DFT results

crystal, case, functional, effective coordination number of Gd, average bond length of Gd [Å], effective coordination number of Zr, average bond length of Zr [Å], effective coordination number of O, average bond length of O [Å]
"vacancy-compensated Gd-doped Pca2₁ ZrO₂, Gd on 6.25% of cation sites and vacancies on 1.56% of O sites", "clamped to the polar phase's (001) plane at +3% biaxial strain, in its own lowest orientation, one quasi-random Zr30Gd2O63 cell", r2SCAN+rVV10, 6.9, 2.347, 6.4, 2.152, 3.3, 2.158